Simulation summary

Formula; Case; Theory; Remark; Result
CH2C(C)CH on Al-terminated D0₂₃-ZrAl3(110); -; optB88-vdW//rev-vdW-DF2; the same calculation in rev-vdW-DF2 missed its lab check; ΔE_form (ref. CH4(g) and H2(g)) 4.34 eV
interstitial O in a non-crystalline In-Ga-Zn mixed oxide (In:Ga:Zn = 2:1:1 by moles of metal); site hosting a peroxide (O₂²⁻) unit at defect charge 0, one O lying 2.12 and 2.22 Å from two In, the other 2.01 Å from Zn and 2.16 Å from In, electron chemical potential at the CBM, ½O2 reference state; r2SCAN meta-GGA; "a learned potential made the glass; not checked against measurements, and a related check on crystals missed; a single hole may be bound too weakly; one site in one model"; defect formation energy, q = -1 0.46 eV
OOH adsorbed on Ru(0001) precovered with 2.9 CH2CHCH2 per nm²; 1.02 nm² cell; optB88-vdW//rev-vdW-DF2; "the same calculation in rev-vdW-DF2 missed its lab check on clean surfaces; an adsorbed state may be short-lived"; ΔE_form (ref. H2O(g) and H2(g)) 2.85 eV
CF3C(O)CCO adsorbed on the Rh (100) facet; -; r2SCAN+rVV10//rev-vdW-DF2; the same calculation in rev-vdW-DF2 missed its lab check; formation energy relative to H2O(g), CH4(g), HF(g) and H2(g) 6.67 eV